Simulation summary

SiO₂-covered Si(111), Si atom (bonded to 4 Si at 2.33 to 2.36 Å; 2.6 Å from the defect's centre; 7.9 Å into the Si from the other interface) at interstitial H (charge -1; 8.5 Å into the Si from the interface) in a stack
functional: HSE06 ΔSCF
remark: atoms' shifts narrowly missed their lab check; one small model of the interface; the frozen core made Si's shifts 12% too large in test molecules
Si 2p binding energy shift with respect to the same atom without the defect: -0.57 eV